Simulation summary

* clean ruthenium (0001) surface, reaction Ta(NMe2)5 → Ta(NMe2)4* + NMe2* (Ta(NMe2)5 = pentakis(dimethylamido)tantalum) at a full inhibitor layer of aniline (bound by aniline → C6H6N* + ½ H2; 1.9 per nm²), slab cell with a surface area of 1.57 nm²: r2SCAN+rVV10 Bader charge of the reacting Ru atom at the transition state 0.15 e, Bader charge of the reacting Ta atom at the transition state 2.52 e, Bader charge of the reacting N atom at the transition state -1.09 e